Calculated properties

compound	space group	system	theory	remark	result
5-layer stack of H-MoTe2 in AbA BcB CaC BcB AbA stacking	-	sites labeled bottom to top, uppercase for anions and lowercase for cations	rev-vdW-DF2	not checked against measurements	valence band maximum relative to the vacuum above -4.910 eV; conduction band minimum relative to the vacuum above -4.099 eV
MoS2	-	recoiling S atom, 2H polytype, bonded to 3 Mo, 150-atom cell at 0 K, at r2SCAN+rVV10's lattice, kicked along [0.8 -1 0.2 -0.14], 60° from pointing at a bonded neighbour, on a line that passes 1.4 Å from the S atom 2.8 Å ahead, one trajectory after a recoil of 13.1 eV	r2SCAN molecular dynamics	-	distance of the struck atom from its site (at 3.82 fs) 0.34 Å; distance of the struck atom from its site (at 5.12 fs) 0.45 Å; distance of the struck atom from its site (at 7.79 fs) 0.67 Å; distance of the struck atom from its site (at 12.08 fs) 1.00 Å; distance of the struck atom from its site (at 18.51 fs) 1.44 Å; distance of the struck atom from its site (at 27.61 fs) 1.99 Å
Si	-	Rh in an interstitial position (Rh_i), charge +1, spin 1, about Td symmetry, nucleus: Si with 4 Si at 2.33 to 2.40 Å and 1 Rh at 2.48 Å, 2.48 Å from the atom with the most spin, mean of 4 alike	DD-PBE0 on HSE06 geometries	the isotropic part lacks core polarization	isotropic ²⁹Si hyperfine coupling a -6.67 MHz; axial ²⁹Si hyperfine coupling b (A∥ = a + 2b) 3.85 MHz
HfZrO4	Pc	La on Hf's site next to N on O's site, polar orthorhombic phase, Hf and Zr in alternate (001) planes, charge +1, spin 1/2, on the O site with 2 Hf and 2 Zr at a mean 2.19 Å, about C1 symmetry, nucleus: O with 2 Hf at 2.03 to 2.21 Å and 1 Zr at 2.13 Å, 2.64 Å from the atom with the most spin	HSE06	this charge is never the stable one	isotropic ¹⁷O hyperfine coupling a -6.03 MHz; axial ¹⁷O hyperfine coupling b (A∥ = a + 2b) -4.54 MHz; quadrupole coupling eQVzz/h of ¹⁷O 1.84 MHz; field-gradient asymmetry η 0.33; net spin on the atom (in its Voronoi cell) 0.026 electrons; net s spin on the atom (in its PAW sphere) 0.001 electrons
the aqueous cleavage of the Si-N bond of Si(OSi(OH)3)(OH)2-NHSiH3 (a cluster model of nitride with silica on it) by F⁻ with NH4⁺	-	3 further explicit waters, etchant at 1 mol/L, its parts already together, associative path	ωB97M-V/SMD//B3LYP-D4	this method missed its lab check	electronic energy of the third intermediate relative to the separated reactants (adduct) -59.5 kJ/mol; electronic energy of the fourth transition state relative to the separated reactants (Si-N breaks) -58.5 kJ/mol; electronic energy of the product complex relative to the separated reactants -95.6 kJ/mol
GaP	P63mc	wurtzite structure, in tension along [0001], other stresses relaxed	RPBE	-	true tensile stress (at 13.8% tensile strain) 12.5 GPa; true tensile stress (at 15% tensile strain) 12.5 GPa; true tensile stress (at 16.2% tensile strain) 12.0 GPa; true tensile stress (at 17.5% tensile strain) 11.4 GPa
4H-SiC	-	N–N complex (N_C–N_i), 4H polytype, charge +1, Cs symmetry, local vibrational mode: the 4th highest of 5, in a phonon gap	r²SCAN	-	share of the mode's kinetic energy (on a Si 1.72 Å from the defect's N) 0.14; share of the mode's kinetic energy (on a Si 1.67 Å from the defect's N) 0.14; share of the mode's kinetic energy (on the defect's N nearest to C) 0.14; share of the mode's kinetic energy (on a C 1.39 Å from the defect's N) 0.10; share of the mode's kinetic energy (on the defect's N nearest to Si) 0.05; share of the mode's kinetic energy (on a nearby Si, the higher in share of 2 such) 0.05
ligand redistribution GaF3(g) + GeH4(g) → GaHF2(g) + GeH3F(g)	-	-	CCSD(T)//ωB97X-D3(BJ)	not checked against measurements; its basis overbinds saddles with such heavy atoms, so the barrier is probably too low	activation enthalpy at 298 K (from separated reactants, singlet path) 30.0 kJ/mol
aqueous-phase scission of the molybdenum–oxygen bond in MoO2(OH)-OMoO2OH (a molecular model for MoO3) by HBr	-	3 additional explicit water molecules, 1 M preassociated etchant, incoming ligand binds to the metal first	r2SCAN-D4/SMD//B3LYP-D4	this method missed its lab check; the vibrations don't confirm a saddle; the metal has fewer neighbors than in many solids, so may react far more easily than its film; the metal may hold too few waters; ωB97M-V's barriers on metals are below measured ones; forms with a further bridge, which can be much lower, were left out	Gibbs energy barrier at 25 °C (largest rise from the reactants or any minimum reached first) 48.3 kJ/mol; log10 of the Eyring rate per bond in s⁻¹ (25 °C, 1 mol/L of preassociated etchant) 4.3
a shorted capacitor of tetragonal (P4mm) BaTiO3 (001) on SrO-ended SrRuO3(001) and under Al(001)	-	17 cation planes thick, ending in TiO2, cubic perovskite SrRuO3 and fcc Al strained to fit the film, abrupt single-domain model, polarized away from the top interface, reached by spontaneous reversal from the opposite polarity, at the interface that the polarization points toward	r2SCAN+rVV10	not checked against measurements; an electrode reconstructed	distance from the film's outermost cations to the electrode's first plane 1.88 Å; buckling of the electrode's first plane 0.14 Å; Bader charge of the nearer half of the electrode 0.28 e/nm²; mean Bader charge of the film's outermost O -1.32 e; greatest height of the film's O beyond its outermost cations -0.11 Å
Ru	P63/mmc	pair of substitutional magnesium (replacing ruthenium) and interstitial oxygen atoms, 96-site supercell, pair distance 1.84 Å, no shared host neighbors, O coordinated to 3 Ru	r²SCAN	-	shortest O-Ru distance 1.90 Å
initially bare TiN(100), with N replaced by O at 2.8 per nm²	-	recoil ejection of Ti from the surface, kick along the outward normal to Ti, 3 Ti-N and 2 Ti-O bonds to the surface, 0.22 Å below the highest atom, 0.71 nm² cell at 0 K, one trajectory at 8.224 eV recoil	r2SCAN molecular dynamics	-	gain in potential energy (at 9.3 fs) 0.90 eV; gain in potential energy (at 19.67 fs) 2.29 eV; gain in potential energy (at 29.48 fs) 3.67 eV; gain in potential energy (at 43.69 fs) 5.06 eV; gain in potential energy (at 60.44 fs) 5.99 eV; gain in potential energy (at 82.9 fs) 6.58 eV
hydroxylated monoclinic HfO2(-111) with terminal and bridging OH densities of 2.3 and 2.3 nm⁻² respectively	-	band of the scissor of CH2 bonded to two C (mixed with the antisymmetric deformation of CH3 bonded to C; one mode per cell) at the reacting site after the step O-H* + Si(nPr)Cl3 → O-Si(nPr)Cl2* + HCl, in-plane cell area of 1.3 nm²	PBEsol	not checked against measurements; the product may have lower forms	infrared intensity (per cell, field normal to the surface) 0.5 km/mol
amorphous indium-gallium oxide (1:5 In:Ga)	-	O atom (neighbours Ga at 1.84 Å (which has 4 O), Ga at 1.84 Å (4 O), In at 2.26 Å (6 O)), pristine, quenched model 3, 1 eV broadening, energies calibrated against the measured ZnO peak	r2SCAN with a full core hole	not checked against measurements; a learned potential made the glass	peak cross-section of the O K-edge absorption (1st of 2 peaks) 1.27 Mb; peak cross-section of the O K-edge absorption (2nd of 2 peaks) 0.96 Mb
thermal ALD of ZrSi2 on Si-terminated ZrSi2(021) (axes c < a < b) from ZrCpCl3, then SiH4	-	doses: 10 Pa for 2 s then 100 Pa for 10 s, with 5 s purges	a mean-field microkinetic model on rev-vdW-DF2 (worse than guessing on published processes)	this model missed its lab check; the model has no sink for the precursor's carbon, so any that stays limits growth; no growth of ZrSi2, with solid SiC favoured; that may be false, as this functional puts deposition too far uphill	net Si growth per cycle (400 °C) 0.00 atoms/nm²; net Zr growth per cycle (400 °C) 0.00 atoms/nm²
amorphous indium-zinc oxide (5:1 In:Zn)	-	In atom (neighbours O at 2.03, 2.08, 2.10, 2.13 and 2.23 Å; nearest metal In at 3.26 Å; 2.76 Å from the defect) at interstitial H (charge 0; as H on metal; nearest metals Zn at 1.8 Å, In at 2.2 Å, In at 2.8 Å, In at 3.0 Å and Zn at 3.1 Å)	LAK on r2SCAN geometries	a learned potential made the glass; the structure isn't a minimum in HSE06; this form is never the stable one in HSE06	net s spin on the atom (in its PAW sphere) -0.002 electrons; net p spin on the atom (in its PAW sphere) -0.002 electrons; net d spin on the atom (in its PAW sphere) 0.001 electrons
sinoite (Si2N2O)	-	Al–Al complex (Al_Si–Al_Si), charge +1, spin 3/2, about C1 symmetry, nucleus: Al with 1 O at 1.67 Å and 3 N at 1.79 to 1.89 Å, part of the defect, 1.88 Å from the atom with the most spin	PBEsol on HSE06 geometries	not a gapped ground state in this method; the isotropic part lacks core polarization	isotropic ²⁷Al hyperfine coupling a -11.3 MHz; axial ²⁷Al hyperfine coupling b (A∥ = a + 2b) 0.35 MHz
CH3C(CH2)CH3* → CH3C(CH)CH3* + H* on the Si-terminated Mo5Si3(110) surface	-	-	RPBE//rev-vdW-DF2	-	activation barrier from the adsorbed reactant 0.92 eV; energy of the transition state relative to the gas-phase reactant 0.46 eV
gaseous AsF	-	name: arsenic monofluoride	binary-encounter-Bethe (BEB) theory on G0W0 levels//ωB97X-D3(BJ)	not checked against measurements	electron-impact ionization rate coefficient (Maxwellian electrons, kT = 2 eV) 1.9e-16 m³/s; electron-impact ionization rate coefficient (Maxwellian electrons, kT = 3 eV) 1.3e-15 m³/s; electron-impact ionization rate coefficient (Maxwellian electrons, kT = 5 eV) 7.6e-15 m³/s; electron-impact ionization rate coefficient (Maxwellian electrons, kT = 10 eV) 3.6e-14 m³/s
clean β-Si3N4(0001) surface	-	surface N atom (bonded to 2 Si, and to C of the adsorbate; 0.3 Å below the adsorbate-free surface's top heavy atom) beside intact adsorbed C2H4, surface coverage 0.67 nm⁻²	r2SCAN on r2SCAN+rVV10 geometries	the surface is metastable, as it has a lower form	Bader charge of N (ground state) -1.95 e; Bader charge of N (with the core hole, counting its charge) -1.54 e
gaseous Mg(OH)(hfac)	-	name: (hexafluoroacetylacetonato)(hydroxo)magnesium	ωB97M-V//ωB97X-D3(BJ)	-	C 2p share of the orbital emptied by vertical ionization 54 %; O 2p share of the orbital emptied by vertical ionization 42 %; root-mean-square radius of the orbital emptied by vertical ionization 1.9 Å
interstitial O near the interface of amorphous La2O3 on amorphous SiO2	-	1.8 Å into the amorphous La2O3 from interface 1, bonded to 4 La at charge +2, bonded to 4 La at charge -2	HISS	one site in one model; the defect moves or rebonds away from this site; not converged with the cell's size; its depth differs with its charge; the same calculation in HSE06 missed its lab check	effective correlation energy U (charge +1) -1.14 eV
Hf	P63/mmc	Fe diffusing interstitially	r²SCAN	-	magnetic moment of Fe (in the lowest state) 0 μB; relaxation volume (in the lowest state) 14.7 Å³; shortest Fe-Hf distance (in the lowest state) 2.38 Å
Y adatom on free-standing O-doped 1H-MoTe2 monolayer (one upper-face Te replaced by O)	-	-	HSE06+rVV10 on r2SCAN+rVV10 geometries	not checked against measurements; a trap on the path costs more to leave; from below, a trap on the path costs more to leave; assumes that the spin changes freely	barrier to pass through the sheet from where it lands (from above) 2.77 eV; barrier to pass through the sheet from where it lands (from below) 0.58 eV
OH-terminated m-ZrO2(-111) (4.5 bridging OH nm⁻²)	-	Br atom (in Br3Zr; bonded to Zr, and to Zr of the surface) of the adsorbed product of the step O-H* + ZrBr4 → O-ZrBr3* + HBr, surface coverage 0.75 nm⁻²	r2SCAN ΔSCF on r2SCAN+rVV10 geometries	its lab check passed, but had no case like this; the product may have lower forms	core-level Br 3d5/2 binding energy (from the vacuum level of the adsorbate-free surface, calibrated to one measured line) 73.10 eV
amorphous phase of In-Ga-Zn-O with 4:1:1 cation stoichiometry	-	Zn atom (bonded to 4 O at 1.91 to 2.08 Å), defect-free, melt-quenched sample 5	r2SCAN with semicore states	such values missed their lab check; a learned potential made the glass	quadrupole coupling C_Q of ⁶⁷Zn 23.0 MHz
amorphous SiO2 surface bearing 4.1 OH groups per nm²	-	reaction O-H* + O-VOCl2* → (O)2VOCl* + HCl (later ligand exchange; following O-H* + VOCl3 → O-VOCl2* + HCl; the grafted V is bonded to one O of the surface), A = 1.45 nm² per surface cell	ωB97M-V//r2SCAN+rVV10	not checked against measurements; one patch of a glass that a learned potential made	reaction energy (to the separated products) 0.57 eV; reaction energy (to the adsorbed products, before desorption) 0.34 eV; desorption energy of the gaseous product 0.23 eV
Al5Y3O12 garnet	-	substitutional Ir impurity at the Y site (Ir_Y)	r²SCAN	the spin is unsure	local moment on the Ir atom (charge +1, in its PAW sphere) 0.70 μB; local moment on the Ir atom (charge -1, in its PAW sphere) 0.84 μB
amorphous gallium-zinc oxide (1:1 Ga:Zn)	-	O atom (bonded to 1 Ga and 3 Zn; 3.14 Å from the defect) at an O vacancy with one H 2.2 Å away (charge -1; as H on metal; the missing O was bonded to 1 Ga and 3 Zn; the metals nearest to the vacant site are Zn at 1.5 Å, Zn at 1.9 Å, Zn at 2.1 Å, Ga at 2.3 Å and Ga at 3.4 Å)	r²SCAN	not checked against measurements; a learned potential made the glass; the structure isn't a minimum in HSE06; metals trap two of the electrons; without the cell's charged background, about 0.2 eV higher per unit of positive charge; with the core hole its sign may differ	initial-state O 1s binding-energy shift (relative to its element's mean in the defect-free film) -0.21 eV; initial-state O 1s binding-energy shift (relative to the same atom without the defect) -0.41 eV
reaction Rh(cyclo[CCHCHCHCH])(CO)2* → Rh(CO)2* + cyclo[CCHCHCHCH]* on Si-terminated MnP-type RhSi(011) (axes b < a < c)	-	-	harmonic transition-state theory on r2SCAN+rVV10//rev-vdW-DF2	the same calculation in rev-vdW-DF2 missed its lab check on barriers; an adsorbate's ring lies on the surface, and has nearly left its metal	log10 of the forward rate constant in s⁻¹ (200 °C) 7.2; log10 of the forward rate constant in s⁻¹ (300 °C) 8.3; log10 of the forward rate constant in s⁻¹ (400 °C) 9.0
BH2 adsorbed on Ir(111) precovered with 1.9 hfac per nm²	-	1.61 nm² cell, hfac: hexafluoroacetylacetonate	r2SCAN+rVV10//rev-vdW-DF2	the same calculation in rev-vdW-DF2 missed its lab check on clean surfaces	formation energy (against BH3(g) and H2(g)) -2.52 eV
amorphous gallium-zinc oxide (2:1 Ga:Zn)	-	O atom (bonded to 2 Ga and 1 Zn; to 2 Ga and 2 Zn without the defect; 2.50 Å from the defect) at an O vacancy (charge +2; the missing O was bonded to 2 Ga and 1 Zn; nearest metals Ga at 2.0 Å, Ga at 2.3 Å, Zn at 2.5 Å, Ga at 3.1 Å and Ga at 3.4 Å)	r²SCAN	such values missed their lab check; a learned potential made the glass; includes a lasting rearrangement of the glass; the sign means little, as η is near 1	quadrupole coupling C_Q of ¹⁷O 4.33 MHz; field-gradient asymmetry η 0.92